With r²SCAN+rVV10, we obtain for a surface Ru atom (bonded to 2 H and 9 Ru, and to Hf of the adsorbate; level with the adsorbate-free surface's top heavy atom; one of 2 alike) beside reacted Hf(OEt)4 (turned into C8H21HfO4 (with H from the slab, on Ru)) on Ru(0001), with a full layer of H in fcc hollows (coverage 0.63 per nm²) (remark: other products may be lower) a shortest bond length Ru-H of 1.79 Å, a longest bond length Ru-H of 1.82 Å, a shortest bond length Ru-Ru of 2.63 Å, a longest bond length Ru-Ru of 2.73 Å and a bond length Ru-Hf (to the adsorbate) of 2.96 Å.